Crystal & Symmetry & Method & Result \\
\hline
Mg3Ag2Ga2 & Immm & r2SCAN & mean Bader charge on magnesium atoms 1.53 e; mean Bader charge on silver atoms -1.55 e; mean Bader charge on gallium atoms -0.74 e \\
Ag1 Ca3 Mg2 & Cmmm, No. 65 & r2SCAN & mean Bader charge on calcium atoms 1.24 e; mean Bader charge on magnesium atoms -0.95 e; mean Bader charge on silver atoms -1.83 e \\
F5 Na2 Zn1 & Immm, No. 71 & r2SCAN & mean Bader charge on sodium atoms 0.91 e; mean Bader charge on zinc atoms 1.73 e; mean Bader charge on fluorine atoms -0.71 e \\
Ga2 Sc2 Y1 & P4/mbm, No. 127 & r2SCAN & mean Bader charge on yttrium atoms 1.11 e; mean Bader charge on scandium atoms 1.38 e; mean Bader charge on gallium atoms -1.93 e \\